Simulation summary

GGA-PBE run on Li2PdGa (F-43m, No. 216), (1 1 0) slab, t_film = 10.6 Å finished: electron work function = 3.48 eV
GGA-PBE run on C15 TaCo2 finished: length of lattice vector a = 6.718 Å; vs experiment: a = 6.729 Å (β, f.c.c.)
PBE+U run on MgV2O6 (C2/m, No. 12), (1 1 0) slab, t_film = 12.7 Å finished: valence band maximum below the vacuum level = 7.09 eV
RPBE run on Co2C (Pnnm, No. 58), (0 0 1) slab, t_film = 5.7 Å finished: calculated E_g = 0.00 eV